Compound; System; Method; Remark; Result
indium zinc oxide (amorphous, 5 In per 1 Zn); O atom (bonded to 3 In at 2.10 to 2.13 Å), pristine structure from quench run 6; r2SCAN with semicore states; "such values missed their lab check; a learned potential made the glass"; quadrupole coupling C_Q of ¹⁷O 4.27 MHz
gallium zinc oxide (amorphous, 5 Ga per 1 Zn); "O atom (bonded to 3 Ga; 3.63 Å from the defect) at interstitial H (charge +1; as a hydroxyl; nearest metals Ga at 2.3 Å, Ga at 2.4 Å, Ga at 2.7 Å, Ga at 2.9 Å and Ga at 3.0 Å)"; DFT-r2SCAN; "such values missed their lab check; a learned potential made the glass"; "quadrupole coupling C_Q of ¹⁷O 6.66 MHz; field-gradient asymmetry η 0.44"
indium gallium oxide (amorphous, 1 In per 1 Ga); "O atom (bonded to 3 Ga; 3.24 Å from the defect) at an O vacancy with one H 3.2 Å away (charge -1; as H on metal; the missing O was bonded to 3 In and 1 Ga; the metals nearest to the vacant site are Ga at 1.7 Å, In at 1.8 Å, In at 2.5 Å, Ga at 3.6 Å and Ga at 3.7 Å)"; HSE06 on r2SCAN geometries; "such values missed their lab check; a learned potential made the glass; metals trap two of the electrons, and in HSE06 such forms are almost never as stable as charge +1"; quadrupole coupling C_Q of ¹⁷O 5.16 MHz
indium gallium oxide (amorphous, 1 In per 5 Ga); O atom (bonded to 3 Ga at 1.83 to 1.96 Å), pristine structure from quench run 6; r2SCAN with semicore states; "such values missed their lab check; a learned potential made the glass"; quadrupole coupling C_Q of ¹⁷O 6.17 MHz
gallium zinc oxide (amorphous, 1 Ga per 1 Zn); "O atom (bonded to 1 Ga and 2 Zn; 2.81 Å from the defect) at an O vacancy holding two H (charge +2; as one H on metal and a hydroxyl; the missing O was bonded to 1 Ga and 2 Zn; nearest metals Ga at 1.7 Å, Zn at 2.1 Å, Zn at 2.1 Å, Zn at 2.9 Å and Zn at 3.8 Å)"; DFT-r2SCAN; "such values missed their lab check; a learned potential made the glass; the sign means little, as η is near 1"; "quadrupole coupling C_Q of ¹⁷O 4.65 MHz; field-gradient asymmetry η 0.92"
amorphous In-Ga-Zn-O (In:Ga:Zn = 1:4:1); "O atom (bonded to 3 Ga; 3.02 Å from the defect) at an O vacancy (charge +2; the missing O was bonded to 2 Ga and 1 Zn; nearest metals Zn at 2.0 Å, Ga at 2.3 Å, Ga at 2.6 Å, In at 3.0 Å and Ga at 3.7 Å)"; HSE06 on r2SCAN geometries; "such values missed their lab check; a learned potential made the glass; includes a lasting rearrangement of the glass"; quadrupole coupling C_Q of ¹⁷O 4.26 MHz
amorphous In-Ga oxide (In:Ga = 1:2); O atom (bonded to 1 In and 3 Ga at 1.91 to 2.16 Å), defect-free, quenched sample 7; LAK on r2SCAN geometries; "such values missed their lab check; a learned potential made the glass"; quadrupole coupling C_Q of ¹⁷O -3.30 MHz
indium gallium oxide (amorphous, 2 In per 1 Ga); "O atom (bonded to 4 In; 3.11 Å from the defect) at an O vacancy holding one H (charge -1; as H on metal; the missing O was bonded to 1 In and 2 Ga; nearest metals In at 1.7 Å, Ga at 1.9 Å, Ga at 2.4 Å, In at 3.2 Å and Ga at 3.4 Å)"; HSE06 on r2SCAN geometries; "such values missed their lab check; a learned potential made the glass; it may ionize in a larger cell; metals trap two of the electrons, and in HSE06 such forms are almost never as stable as charge +1"; quadrupole coupling C_Q of ¹⁷O -1.00 MHz
amorphous Ga-Zn oxide (Ga:Zn = 2:1); "O atom (bonded to 2 Ga and 2 Zn; 3.46 Å from the defect) at an O vacancy (charge +2; the missing O was bonded to 2 Ga and 1 Zn; nearest metals Zn at 1.7 Å, Ga at 2.2 Å, Ga at 2.6 Å, Ga at 3.1 Å and Zn at 3.1 Å)"; LAK on r2SCAN geometries; "such values missed their lab check; a learned potential made the glass; includes a lasting rearrangement of the glass"; quadrupole coupling C_Q of ¹⁷O 1.97 MHz
indium zinc oxide (amorphous, 1 In per 5 Zn); "O atom (bonded to 2 In and 2 Zn; 2.79 Å from the defect) at an O vacancy holding two H (charge +2; as one H on metal and a hydroxyl; the missing O was bonded to 2 In and 2 Zn; nearest metals Zn at 1.8 Å, In at 2.4 Å, In at 2.4 Å, Zn at 2.8 Å and Zn at 3.6 Å)"; LAK on r2SCAN geometries; "such values missed their lab check; a learned potential made the glass"; quadrupole coupling C_Q of ¹⁷O -3.04 MHz
amorphous In-Ga-Zn-O (In:Ga:Zn = 3:2:1); "O atom (bonded to 2 In, 1 Ga and 1 Zn; 2.89 Å from the defect) at an O vacancy (charge +2; the missing O was bonded to 3 In and 1 Zn; nearest metals In at 2.3 Å, In at 2.3 Å, Zn at 2.5 Å, In at 2.5 Å and Ga at 3.4 Å)"; DFT-r2SCAN; "such values missed their lab check; a learned potential made the glass; includes a lasting rearrangement of the glass"; "quadrupole coupling C_Q of ¹⁷O 2.97 MHz; field-gradient asymmetry η 0.79"
amorphous Ga2O3; "O atom (bonded to 3 Ga; 2.30 Å from the defect) at interstitial H (charge -1; as H on metal; nearest metals Ga at 1.6 Å, Ga at 2.0 Å, Ga at 2.7 Å, Ga at 2.9 Å and Ga at 2.9 Å)"; HSE06 on r2SCAN geometries; "such values missed their lab check; a learned potential made the glass; usually not the lowest form at this charge"; quadrupole coupling C_Q of ¹⁷O 5.80 MHz
amorphous In-Ga-Zn-O (In:Ga:Zn = 3:1:1); "O atom (bonded to 4 In; 3.22 Å from the defect) at an O vacancy holding two H (charge +2; as one H on metal and a hydroxyl; the missing O was bonded to 1 In and 2 Ga; nearest metals Ga at 1.9 Å, Ga at 2.2 Å, In at 2.8 Å, In at 3.4 Å and In at 3.5 Å)"; DFT-r2SCAN; "such values missed their lab check; a learned potential made the glass"; "quadrupole coupling C_Q of ¹⁷O 1.75 MHz; field-gradient asymmetry η 0.44"
amorphous In-Ga-Zn oxide (In:Ga:Zn = 2:3:1); "O atom (bonded to 3 Ga; 2.92 Å from the defect) at an O vacancy (charge 0; the missing O was bonded to 2 In and 1 Ga; nearest metals Ga at 1.5 Å, In at 2.4 Å, In at 2.5 Å, Zn at 2.9 Å and Ga at 2.9 Å)"; HSE06 on r2SCAN geometries; "such values missed their lab check; a learned potential made the glass"; quadrupole coupling C_Q of ¹⁷O 5.42 MHz
reduced-density amorphous InGaZnO4 (ρ = 4.75 g cm⁻³); "O atom (bonded to 2 Ga and 1 Zn; 2.86 Å from the defect) at an O vacancy (charge +2; the missing O was bonded to 2 In and 1 Ga; nearest metals Ga at 2.1 Å, In at 2.3 Å, In at 3.2 Å, In at 3.2 Å and Zn at 4.0 Å)"; DFT-r2SCAN; "such values missed their lab check; a learned potential made the glass; includes a lasting rearrangement of the glass"; "quadrupole coupling C_Q of ¹⁷O 5.11 MHz; field-gradient asymmetry η 0.28"
amorphous Ga-Zn oxide (Ga:Zn = 1:2); "O atom (bonded to 2 Ga and 1 Zn; 3.43 Å from the defect) at interstitial H (charge -1; as a hydroxyl; nearest metals Zn at 2.4 Å, Zn at 2.6 Å, Zn at 2.6 Å, Zn at 2.6 Å and Zn at 2.7 Å)"; DFT-r2SCAN; "such values missed their lab check; a learned potential made the glass; metals trap two of the electrons, and in HSE06 such forms are almost never as stable as charge +1; includes a lasting rearrangement of the glass"; "quadrupole coupling C_Q of ¹⁷O 4.79 MHz; field-gradient asymmetry η 0.67"
amorphous In-Ga-Zn-O (In:Ga:Zn = 10:1:1); "O atom (bonded to 3 In; 2.84 Å from the defect) at an O vacancy (charge +2; the missing O was bonded to 4 In; nearest metals In at 2.1 Å, In at 2.4 Å, In at 2.4 Å, In at 2.7 Å and In at 3.6 Å)"; DFT-r2SCAN; "such values missed their lab check; a learned potential made the glass"; "quadrupole coupling C_Q of ¹⁷O 4.50 MHz; field-gradient asymmetry η 0.60"
indium zinc oxide (amorphous, 2 In per 1 Zn); "O atom (neighbours In at 2.11 Å (which has 5 O), In at 2.15 Å (6 O), In at 2.26 Å (6 O); 2.81 Å from the defect) at an O vacancy with one H 2.5 Å away (charge -1; as H on metal; the missing O was bonded to 4 In; the metals nearest to the vacant site are In at 1.6 Å, In at 1.9 Å, In at 2.4 Å, In at 2.6 Å and Zn at 3.6 Å)"; LAK on r2SCAN geometries; "such values missed their lab check; a learned potential made the glass; it may ionize in a larger cell; metals trap two of the electrons, and in HSE06 such forms are almost never as stable as charge +1"; "quadrupole coupling C_Q of ¹⁷O 2.79 MHz; field-gradient asymmetry η 0.24"
amorphous In-Ga-Zn-O (In:Ga:Zn = 1:1:2); "O atom (bonded to 2 In and 2 Zn; 3.52 Å from the defect) at two interstitial H from a split H2 (charge 0; as one H on metal and a hydroxyl; the metals nearest to either H are Zn at 1.6 Å, Zn at 2.5 Å, In at 2.6 Å, In at 2.6 Å and In at 2.8 Å)"; LAK on r2SCAN geometries; "such values missed their lab check; a learned potential made the glass"; quadrupole coupling C_Q of ¹⁷O 2.02 MHz
amorphous In-Ga-Zn-O (In:Ga:Zn = 5:1:6); "O atom (bonded to 1 In, 1 Ga and 2 Zn; 2.54 Å from the defect) at an O vacancy (charge +2; the missing O was bonded to 2 In and 2 Zn; nearest metals In at 2.2 Å, Zn at 2.5 Å, Zn at 2.5 Å, Zn at 2.9 Å and Zn at 3.2 Å)"; LAK on r2SCAN geometries; "such values missed their lab check; a learned potential made the glass; includes a lasting rearrangement of the glass"; quadrupole coupling C_Q of ¹⁷O -2.90 MHz
amorphous In-Ga-Zn-O (In:Ga:Zn = 1:2:1); "O atom (bonded to 2 Ga and 1 Zn; 2.92 Å from the defect) at interstitial H (charge -1; as H on metal; nearest metals Ga at 1.5 Å, Ga at 2.6 Å, Ga at 2.8 Å, Ga at 3.4 Å and Zn at 3.4 Å)"; DFT-r2SCAN; "such values missed their lab check; a learned potential made the glass; usually not the lowest form at this charge; includes a lasting rearrangement of the glass"; "quadrupole coupling C_Q of ¹⁷O -5.43 MHz; field-gradient asymmetry η 0.65"
indium zinc oxide (amorphous, 1 In per 2 Zn); "O atom (bonded to 4 Zn; to 3 Zn without the defect; 3.94 Å from the defect) at an O vacancy with one H 4.2 Å away (charge -1; as H on metal; the missing O was bonded to 2 In and 2 Zn; the metals nearest to the vacant site are In at 1.6 Å, Zn at 2.0 Å, Zn at 2.5 Å, In at 3.1 Å and Zn at 3.3 Å)"; LAK on r2SCAN geometries; "such values missed their lab check; a learned potential made the glass; it may ionize in a larger cell; metals trap two of the electrons, and in HSE06 such forms are almost never as stable as charge +1"; quadrupole coupling C_Q of ¹⁷O 3.32 MHz